Computed values

Compound & Symmetry & System & Functional & n-type Schottky barrier height on GaN(10$\bar{1}$0) (r2SCAN with HSE06 band edges) [eV] & p-type Schottky barrier height on GaN(10$\bar{1}$0) (r2SCAN with HSE06 band edges) [eV] \\
\hline
HfRu2RhIn2 & P4/mmm & partner: GaN(10-10) & r2SCAN with HSE06's edges & 1.32 & 1.88 \\
Ni2BeZn & P4/mmm & partner: GaN(10-10), face: (1 0 0) & r2SCAN with HSE06's edges & 1.48 & 1.72 \\